Computed values

HSE03 predicts that tetragonal Au6 Ga1 Hf1 (P4/mmm) has a computed energy gap of 0.00 eV. PBEsol predicts that stannite CuZn2InS4 (I-42m) has a computed energy gap of 0.78 eV.